Simulation summary

* Cd5S3Se2 (Cm), neutral Cd-on-Se antisite (site 1 of 2), 30-atom cell, from the pure elements: PET-OMat-S+D3(BJ) (machine-learned potential) defect formation energy 3.46 eV